Q: What does PBE0-D3(BJ) give for the gas-phase reaction TeMe(NEt2) → TeMe + NEt2 (remark: not checked against measurements; spin-orbit coupling is treated only roughly)?
A: The bond strength as the dissociation enthalpy at T = 298 K is 157.5 kJ mol⁻¹ and the entropy of reaction, ΔS_rxn (T = 298 K, P = 1 bar) is 173 J/(mol K).

Q: What does optB88-vdW//rev-vdW-DF2 give for SiICH2CHCH2 adsorbed on the (010) surface of NiSi with mixed Ni/Si termination (lattice parameters b < a < c) (remark: the same calculation in rev-vdW-DF2 missed its lab check)?
A: The formation energy relative to CH4(g), SiH4(g), HI(g) and H2(g) is -0.24 eV.

Task: estimate the rev-vdW-DF2 result for an adatom of nitrogen on the NiSi2(111) surface terminated by silicon atoms (N at its most stable site, 2.0 atoms/nm²).
Answer: N z-coordinate relative to the top atoms of the clean slab (positive towards vacuum) 1.03 Å, nearest-neighbor N–Si distance 1.77 Å, nearest-neighbor N–Ni distance 2.09 Å and atoms-in-molecules (AIM) charge of nitrogen -1.78 e

Q: What does DD-PBE0 give for O_i in a-In-Ga-O (In:Ga = 3:1) (peroxo species when q = 0, r(O–In) = 2.13, 2.32, 2.38 Å and, for the partner atom, r(O′–In) = 2.14, 2.15 Å) (remark: a learned potential made the glass; not checked against measurements, and a related check on crystals missed; a single hole may be bound too weakly; one site in one model; includes a lasting rearrangement of the glass)?
A: The acceptor level (0/-1) below Ec is 0.98 eV, the double acceptor level (-1/-2) below Ec is 1.42 eV, the acceptor ionization energy (0/-1) is 2.04 eV and the double acceptor level (-1/-2) above Ev is 1.59 eV.

Q: What does HSE06-D3(BJ)//r²SCAN+rVV10 with a CCSD(T) cluster correction give for the etch step (*N)2(*NH)Si(OH) + H2O(g) → (*N)2Si(OH)2···*NH2 (H2O adding across the Si-N back bond (to *NH), with a neighbouring group of the surface as the proton's relay) on β-Si3N4(0001) slab capped with 6.0 OH/nm² and 6.0 NH/nm² (A_cell = 1.50 nm²) (remark: r2SCAN+rVV10 missed its lab check on barriers; the surface is metastable, as it has a lower form)?
A: The reaction barrier measured from the adsorbed initial state is 1.99 eV, the ΔETS vs. isolated reactants is 1.44 eV and the reverse barrier height is 0.40 eV.

Task: estimate the HSE06-D3(BJ)//r²SCAN+rVV10 result for the etch step CF4(g) → CF3 (on 1 O) + F (on 1 Ga and 1 Zn) (CF4 breaking its C-F bond) on bare amorphous InGaZnO4 (1.16 nm² cell) (remark: one patch of a glass that a learned potential made).
Answer: computed electronic gap of the starting thin slab model, counting surface states 2.99 eV, highest occupied orbital energy of the initial slab on the absolute vacuum scale -8.03 eV, lowest unoccupied orbital energy of the initial slab on the absolute vacuum scale -5.04 eV, computed Eg of the thin slab at the TS, surface states included 3.00 eV and computed band gap of the thin slab with adsorbed products, including surface states 3.05 eV

Q: What does harmonic transition-state theory on RPBE//rev-vdW-DF2 give for MoO2Cl2* + B* → MoO2Cl* + BCl* on Mo(321) (remark: only an estimate, as no saddle converged)?
A: The 200 °C forward rate constant per site at unit coverages, log10(k/s⁻¹) is 0.6, the 300 °C forward rate constant per site at unit coverages, log10(k/s⁻¹) is 2.9, the 400 °C forward rate constant per site at unit coverages, log10(k/s⁻¹) is 4.5 and the log10(k_rev/s⁻¹) at 300 °C, per site at unit coverages is 3.0.

Task: estimate the PBE0-D3(BJ) on r²SCAN+rVV10 geometries result for the reaction Si-Si + H2O → Si-OH + H-Si of one molecule with one Si-Si bond in amorphous silicon nitride with excess silicon and 13 at.% incorporated H (SiN:H, simulated as Si52N56H16) (one typical bond, r = 2.58 Å, attacked Si with CN_N = 3 and CN_Si = 1, leaving Si with CN_N = 3 and CN_Si = 1, leaving-atom angles to the bond 100°/117°/123°) (remark: the same calculation in r2SCAN+rVV10 missed its lab check on reaction energies; the glass is a bond-switching model; other bonds change too).
Answer: reaction energy ΔE referenced to the isolated molecule and the bare glass, negative if favorable 0.22 eV

Task: estimate the scalar-relativistic r²SCAN result for the Cd–W pair (neutral atoms, isolated) (lowest electronic state found, relative to the separated-atom limit) (remark: not checked against measurements).
Answer: interatomic potential energy U(r) at r = 0.9 Å 423.2 eV and interatomic potential energy U(r) at r = 1 Å 262.8 eV

Task: estimate the r²SCAN+rVV10 result for the polar Pca2₁ phase of Hf0.75Zr0.25O2 with 12.5 cat.% Al and compensating vacancies on 3.12% of O sites (no applied stress, one SQS realization with cell contents Hf21Zr7Al4O62).
Answer: average Born effective charge of Al 3.28 e, average Born effective charge of Hf 5.11 e, average Born effective charge of Zr 5.26 e and average Born effective charge of O -2.54 e

Task: estimate the transition-state theory on r²SCAN+rVV10 result for MoO2Cl2 adsorbed on a full inhibitor layer of acetic acid (bound by AcOH → C2H3O2* + ½ H2; 7.6 per nm²), less one molecule per cell, on bare Ru(0001) (1.57 nm² cell) (remark: not checked against measurements; the adsorbed precursor is ionized, so this holds only at about one per cell; with estimated vibrations).
Answer: Arrhenius parameter Ea of molecular desorption at 400 °C 0.55 eV, log10 of the prefactor of molecular desorption in s⁻¹ at 400 °C 16.4, 250 °C rate constant for desorption as the intact molecule, as log10(k/s⁻¹) 11.1, 400 °C rate constant for desorption as the intact molecule, as log10(k/s⁻¹) 12.3 and 550 °C rate constant for desorption as the intact molecule, as log10(k/s⁻¹) 13.1

Q: What does RPBE//rev-vdW-DF2 give for the surface reaction H2O* → OH* + H* on the Si-terminated PtSi(011) surface (axes b < a < c)?
A: The forward barrier Ea,fwd, referenced to the adsorbed reactant is 0.36 eV and the transition-state energy referenced to the vapour-phase reactant is 0.20 eV.

Task: estimate the optB88-vdW//rev-vdW-DF2 result for the dissociation of adsorbed H2 into 2 adsorbed H atoms on Ir(111) at an EtCp coverage of 2.5 nm⁻² (slab cell with a surface area of 1.61 nm²) (remark: the same calculation in rev-vdW-DF2 missed its lab check on clean surfaces' barriers; the saddle is mainly another motion than the bond's breaking; the clean surface's cell may differ in width; the clean surface's value is doubtful).
Answer: ETS(covered) − ETS(clean), both relative to the gas phase 0.35 eV

Task: estimate the DFT-r2SCAN result for an O atom (bonded to 2 In and 1 Ga; 2.77 Å from the defect) at an O vacancy holding one H (charge +1; as H on metal; the missing O was bonded to 2 In, 1 Ga and 1 Zn; nearest metals Ga at 1.7 Å, In at 2.1 Å, In at 2.6 Å, Zn at 2.6 Å and Ga at 3.7 Å) in amorphous In-Ga-Zn-O (In:Ga:Zn = 1:3:2) (remark: such values missed their lab check; a learned potential made the glass).
Answer: C_Q(¹⁷O) 3.54 MHz and quadrupolar asymmetry parameter ηQ 0.71

Task: estimate the DFT-r2SCAN result for an In atom (bonded to 4 O; to 5 O without the defect; 3.00 Å from the defect) at an O vacancy (charge +2; the missing O was bonded to 1 In, 1 Ga and 1 Zn; nearest metals Zn at 2.3 Å, Ga at 2.7 Å, In at 3.0 Å, In at 3.1 Å and Ga at 3.4 Å) in amorphous In-Ga-Zn-O (In:Ga:Zn = 2:1:2) (remark: not checked against measurements; a learned potential made the glass; without the cell's charged background, about 0.2 eV higher per unit of positive charge; with the core hole its sign may differ).
Answer: In 1s BE shift (initial state only) vs. mean In BE of the defect-free film 0.10 eV and initial-state contribution to the In 1s binding energy shift, referenced to the same atom with no defect present 0.11 eV

Q: What does RPBE//rev-vdW-DF2 give for Rh(CH3)(PF3)2* → Rh(PF3)2* + CH3* on Rh(111) (remark: DFT didn't follow the whole path)?
A: The forward barrier Ea,fwd, referenced to the adsorbed reactant is 0.33 eV.

Task: estimate the PBEsol + Boltzmann transport with electron-phonon scattering result for L12 Ga3Lu (remark: the same calculation in r2SCAN missed its lab check on Hall coefficients for a constant mean free path).
Answer: ordinary RH at 295 K (low-field limit, negative if electron-like) -2.19 ×10⁻¹⁰ m³/C and 295 K carrier Hall mobility (phonon scattering only) 19 cm² V⁻¹ s⁻¹

Q: What does ωB97M-V/SMD//B3LYP-D4 give for the sixth transition state in the aqueous cleavage of the Si-N bond of Si(OSiH3)(NH2)2-NHSiH3 (a cluster model of silicon oxynitride) by acid hydrolysis with H3O⁺ (3 further explicit waters, etchant at 1 mol/L, associative path; at this point: Si-N breaks)?
A: The bond order (Wiberg) of the Si–N linkage to the departing fragment is 0.16, the intrinsic atomic orbital partial charge on the central silicon atom is 1.80 e and the IAO charge on the leaving N is -0.99 e.

Q: What does transition-state theory on rev-vdW-DF2//r²SCAN+rVV10 give for methoxo(methyl)bis(methylcyclopentadienyl)hafnium adsorbed on amorphous Ta2O5 with 4.7 OH per 100 Å² of surface (in-plane cell area 1.27 nm², pressure of the gas 10 Pa) (remark: not checked against measurements; one patch of a glass that a learned potential made; the adsorbed molecule has a nearly broken bond; the slab has a lower form)?
A: The log10 of the equilibrium fractional coverage by the intact molecule at 250 °C, ignoring reactions is -3.3.

Task: estimate the DFT-r2SCAN result for the Σ3 (441)/(225)[1-10] ATGB in CsCl-type RhAl (remark: not checked against measurements).
Answer: grain boundary energy per unit area 1.552 J/m² and interface excess volume per area 0.42 Å

Task: estimate the r²SCAN+rVV10//rev-vdW-DF2 result for the reaction of NH3* with Cl* to form NH2* and HCl* on Si-terminated C49-TiSi2(021) (cell with a < c < b) (remark: the same calculation in rev-vdW-DF2 missed its lab check).
Answer: activation barrier from reactants adsorbed at infinite separation 1.13 eV

Task: estimate the LAK on r²SCAN geometries result for an O atom (neighbours Ga at 1.81 Å (which has 4 O), Ga at 1.85 Å (3 O), Zn at 2.00 Å (4 O); 2.78 Å from the defect) at an O vacancy (charge +1; the missing O was bonded to 1 In, 2 Ga and 1 Zn; nearest metals Ga at 1.7 Å, Zn at 2.2 Å, In at 2.6 Å, Ga at 2.8 Å and Ga at 3.1 Å) in amorphous In-Ga-Zn oxide (In:Ga:Zn = 1:3:6) (remark: not checked against measurements; a learned potential made the glass; this form is never the stable one in HSE06).
Answer: one-third of the trace of the ¹⁷O hyperfine tensor -35.8 MHz, ¹⁷O hyperfine principal value (smallest in magnitude) -26.6 MHz, intermediate-magnitude ¹⁷O A-tensor principal component -26.9 MHz and principal value of A(¹⁷O) with the largest magnitude -54.0 MHz

Task: estimate the DFT-r2SCAN result for an O atom (bonded to 4 In; 2.84 Å from the defect) at interstitial H (charge -1; as H on metal; nearest metals In at 1.9 Å, In at 2.1 Å, In at 2.9 Å, In at 3.0 Å and Zn at 3.4 Å) in amorphous In-Ga-Zn oxide (In:Ga:Zn = 4:1:1) (remark: such values missed their lab check; a learned potential made the glass; usually not the lowest form at this charge).
Answer: C_Q(¹⁷O) -0.96 MHz and quadrupolar asymmetry parameter ηQ 0.51

Q: What does DFT-r2SCAN give for an oxygen vacancy defect paired with arsenic on the silicon site in α-quartz silicon(IV) oxide (space group P3221) (total magnetic moment 1 μB for q = +2 and 0 μB for q = +1, metastable configuration at q = +2) (remark: one charge would lose its carrier to a band; this method missed its lab check)?
A: The double donor level (+2/+1) above Ev is -0.35 eV and the double donor level (+2/+1) below Ec is 6.95 eV.